Compound  Space group  Case  observed  Method  Result
ZrPt  Cmcm  -  formation enthalpy = -190 kJ/mol  r²SCAN  E_f -1.21 eV atom⁻¹
Ba3Hf2O7  I4/mmm  -  -  r²SCANh  static dielectric constant ε0 28.5
manganese cobalt silicide (Mn3Co4Si)  No. 166  (11-20) slab  -  r²SCAN  specific surface energy 2.44 J m-2
CuInSiS4  No. 82  -  -  perturbation theory (r²SCAN)  high-frequency dielectric constant ε∞ used in the AMSET calculation 6.3
Ti-W compound TiW5  No. 65  -  -  r²SCAN  net magnetization 0.00 μB/atom
spinel MnRh2O4  -  -  -  r²SCAN+U  calculated direct band gap 1.31 eV
HfTeO5  No. 15  -  -  HSE  net magnetization 0.00 μB/atom
Ag2SiS3  No. 9  -  -  r²SCAN  K0 58 GPa